Calculated properties

film of KCl(100) on TiO2(100) (P42/mnm)
functional: r2SCAN+rVV10
work of interfacial separation: 0.358 J m⁻²
minimum interfacial distance: 2.61 Å
interface dipole (ID): -0.768 eV

film of LiPd(10-11) on BeS(110)
functional: r2SCAN+rVV10
remark: this method failed a lab check: work of separation
work of interfacial separation: 1.32 J m⁻²

Fd-3m Si(100) on P3121 Te(10-10)
functional: r2SCAN+rVV10 with HSE06 band edges
VBM of Si relative to Te: -0.814 eV
CBM of Si relative to Te: -0.110 eV

Mn5B6 (manganese boride) (Cmmm)
functional: DFT (r2SCAN)
shear modulus μ: 190 GPa
modulus of elasticity in tension: 451 GPa